DFT results

orthorhombic Ca2CuGe3 (calcium copper germanide) in Fmmm, #69 by DFT-r2SCAN => imaginary part of the dielectric constant due to interband transitions at 3 eV 14, imaginary part of the dielectric constant due to interband transitions at 5 eV 6.9